the intermediate in the aqueous cleavage of the Si-C bond of Si(OSiH3)2(OH)-CH3 (a cluster model of a low-k organosilicate) by F⁻, 3 further explicit waters, etchant at 1 mol/L, associative path; at this point: adduct; B3LYP-D4/C-PCM; Si–C_LG distance (LG: leaving group): 1.873 angstrom; d(Si–F) of the new bond: 1.788 angstrom; entering group–reaction centre–leaving group bond angle: 93 °
gaseous SiEt(NMe2)⁺, doublet, cation of: (dimethylamido)(ethyl)silicon; ωB97X-D3(BJ); distance from central Si to ligand C: 1.868 angstrom; d(Si–N): 1.649 angstrom; C–Si–N interatomic angle: 120 °
intermediate in the aqueous cleavage of the Si-C bond of SiF3-CH3 (a cluster model of a low-k organosilicate) by water, 1 further explicit water, in pure water, associative path; at this point: adduct; B3LYP-D4/C-PCM; Si–C_LG distance (LG: leaving group): 1.878 angstrom
second transition state in the aqueous cleavage of the Si-C bond of Si(OH)3-CH2NH2 (a cluster model of a low-k film, as made or after a plasma) by HF2⁻, 3 further explicit waters, etchant at 1 mol/L, associative path; at this point: Si-C breaks and H transfer; B3LYP-D4/C-PCM; Si–C_LG distance (LG: leaving group): 2.754 angstrom; unsigned wavenumber of the imaginary mode: 332 1/cm
gaseous SiMe2(SiMe3)⁺, singlet, cation of: dimethyl(trimethylsilyl)silicon; ωB97X-D3(BJ); distance from central Si to ligand C: 1.835 angstrom; Si–Si interatomic distance: 2.364 angstrom; C-Si-C angle (at the central atom): 114 degrees; smallest C-Si-Si angle (at the central atom): 121 degrees; largest C-Si-Si angle (at the central atom): 124 degrees
gaseous SiMe2(NEt2)⁺, singlet, cation of: (diethylamido)dimethylsilicon; ωB97X-D3(BJ); distance from central Si to ligand C: 1.831 angstrom; d(Si–N): 1.646 angstrom; θ_C-Si-C: 121 °; minimum bond angle θ(C–Si–N): 119 °; widest angle at silicon between Si–C and Si–N bonds: 120 °
the second transition state in the aqueous cleavage of the Si-C bond of Si(CH3)3-CH3 (a cluster model of a low-k organosilicate) by HF, 3 further explicit waters, etchant at 1 mol/L, direct path with no adduct; at this point: Si-F forms and Si-C breaks; B3LYP-D4/C-PCM; Si–C_LG distance (LG: leaving group): 2.699 angstrom; unsigned wavenumber of the imaginary mode: 100 1/cm; length of the forming Si–F bond: 2.795 angstrom; entering group–reaction centre–leaving group angle: 68 °
gaseous Si(nPr)(OMe)2, name: dimethoxo(propyl)silicon; ωB97X-D3(BJ); distance from central Si to ligand C: 1.880 angstrom; smallest silicon–oxygen internuclear separation (central atom to ligand): 1.645 angstrom; maximum centre-to-ligand Si–O distance: 1.658 angstrom; minimum bond angle θ(C–Si–O): 106 °; widest angle at silicon between Si–C and Si–O bonds: 111 °; θ_O-Si-O: 106 °
the transition state of the gas-phase reaction CoCp(CO)2 + SiH(NH2)3 → CoH(CO)2 + Si(NH2)3(cyclo[CHCHCHCHCH]), triplet path; second reactant: a molecular model of a hydride on nitride; surface modeled: silicon nitride; ωB97X-D3(BJ) (remark: another of the model's groups binds in the highest saddle, which may lie too low); length of the forming Si–C bond: 2.28 angstrom; MBO of the forming Si–C bond: 0.47
gaseous SiMe2F(NHSiMe3)⁺, doublet, cation of: fluorodimethyl(trimethylsilylamino)silane; ωB97X-D3(BJ); distance from central Si to ligand C: 1.839 angstrom; distance from central Si to ligand F: 1.593 angstrom; distance from central Si to ligand N: 1.818 angstrom; C-Si-C angle (at the central atom): 119 degrees; C-Si-F angle (at the central atom): 111 degrees; C-Si-N angle (at the central atom): 106 degrees
gaseous SiEt(OMe)2⁻, singlet, anion of: ethyldimethoxosilicon; ωB97X-D3(BJ); distance from central Si to ligand C: 1.947 angstrom; distance from central Si to ligand O: 1.748 angstrom; minimum bond angle θ(C–Si–O): 93 °; widest angle at silicon between Si–C and Si–O bonds: 100 °; θ_O-Si-O: 100 °
reactant-side complex (gas-phase insertion, SiCl(CH3)3 + SiH2 → CH3SiH2SiCl(CH3)CH3), in the singlet electronic state; ωB97X-D3(BJ); r_Si–C (bond cleaved in the reaction): 1.85 angstrom; silicon-carbon bond order from Mayer analysis for the bond that the reaction breaks: 1.18; interatomic distance for the Si-Si bond made in the reaction: 3.53 angstrom; MBO(Si–Si) for the bond made in the reaction: 0.03; Si–C distance (bond formed in the reaction): 3.76 angstrom; MBO of the Si–C bond that forms in the reaction: 0.00
transition state in the aqueous cleavage of the Si-C bond of SiF3-CH3 (a cluster model of a low-k organosilicate) by acid hydrolysis with H3O⁺, no further explicit waters, etchant at 1 mol/L, direct path with no adduct; at this point: Si-O forms, Si-C breaks and H transfer; B3LYP-D4/C-PCM; Si–C_LG distance (LG: leaving group): 1.942 angstrom; unsigned wavenumber of the imaginary mode: 192 1/cm; length of the forming Si–O bond: 2.261 angstrom; entering group–reaction centre–leaving group angle: 83 °
gaseous SiEt3⁻, singlet, anion of: triethylsilicon; ωB97X-D3(BJ); distance from central Si to ligand C: 1.953 angstrom; θ_C-Si-C: 98 °
gaseous SiMe3(OtBu), name: (tert-butoxy)trimethylsilane; ωB97X-D3(BJ); distance from central Si to ligand C: 1.864 angstrom; d(Si–O): 1.650 angstrom; minimum C-Si-C angle: 109 °; largest C–Si–C bond angle: 110 °; minimum bond angle θ(C–Si–O): 104 °; widest angle at silicon between Si–C and Si–O bonds: 113 °
the first transition state in the aqueous cleavage of the Si-C bond of Si(OH)3-CH2SiH3 (a cluster model of SiC or SiCO) by F⁻, 2 further explicit waters, etchant at 1 mol/L, associative path; at this point: Si-F forms; B3LYP-D4/C-PCM; Si–C_LG distance (LG: leaving group): 1.859 angstrom; unsigned wavenumber of the imaginary mode: 159 1/cm; length of the forming Si–F bond: 2.268 angstrom; entering group–reaction centre–leaving group angle: 85 °